We ran PW6B95-D3(BJ)//ωB97X-D3(BJ) on the entrance-channel complex of the gas-phase AlF₃ + N₂H₄ → Al(NH₂NH)F₂ + HF protolysis (singlet state) (remark: not checked against measurements) and found that its enthalpy change from the free reactants at 298 K is -168.4 kJ/mol.

We ran HSE06 on Pd on Si's site next to interstitial H in diamond cubic Si (space group Fd-3m) (net spin 0 μB at charge +1 and 1 μB at charge 0) and found that its configuration coordinate displacement ΔQ for the +1/0 transition is 1.95 amu^½ Å and its ΔR_max between charge states +1 and 0 is 0.33 Å.

We ran LC-ωPBE-D3(BJ)/SMD//B3LYP-D4 on the aqueous reaction Si(NH₂)₂(OH)-NH₂ + HF₂⁻ (Si–N scission, SiN_x cluster model) (associative attack at 1 molar etchant, with 3 more water molecules included explicitly) (remark: this method missed its lab check) and found that its free energy of the pre-reaction complex with respect to the isolated reactants at 25 °C is 10.5 kJ/mol, its relative Gibbs energy of TS1 (Si-F formation, 25 °C, separated reactants taken as zero) is 35.7 kJ/mol, its ΔG(INT1, adduct) at 25 °C relative to separated reactants is -19.7 kJ/mol, its Gibbs free energy of the second intermediate (adduct) relative to the separated reactants at 25 °C is -29.7 kJ/mol, its ΔG_TS2 relative to the free reactants (Si-N breaking, T = 25 °C) is -9.6 kJ/mol and its G_rel of the product complex (25 °C, reference: infinitely separated reactants) is -22.0 kJ/mol.

We ran r²SCAN + transition-state theory with an assumed prefactor on Re2Al (space group I4/mmm) (0.2 at.% excess Al) (remark: this method missed its lab check on diffusion in compounds; the path's top is no true saddle, so the barrier is a little low; a lower path may exist) and found that its local Arrhenius slope −k_B ∂ln D/∂(1/T) at 300 °C for net-transport, non-tracer D of whole formula units within the basal plane is 4.38 eV, its log10 of the mass-transport (not tracer) diffusion coefficient of whole formula units in cm²/s at 100 °C in the basal plane is -61.2, its log10 of the mass-transport (not tracer) diffusion coefficient of whole formula units in cm²/s at 300 °C in the basal plane is -40.6, its log10 of the mass-transport (not tracer) diffusion coefficient of whole formula units in cm²/s at 400 °C in the basal plane is -34.9, its pre-exponential factor of the net-transport (non-tracer) diffusion coefficient of whole formula units in the basal plane is 0.009 cm²/s and its basal-plane activation volume for net diffusive transport of whole formula units (not tracer diffusion) is 1.00 atomic volumes.